Simulation summary

ZnB2O4 (C2/c); SevenNet-l3i5 (machine-learned potential); atomic volume: 8.7 Å³/atom
Sn2Ge5Si (#156), +3% [0001] uniaxial strain, lateral dimensions fixed; GFN1-xTB (tight binding); frequency of the lowest Γ-point optical mode (negative values denote imaginary frequencies): 34.89 cm-1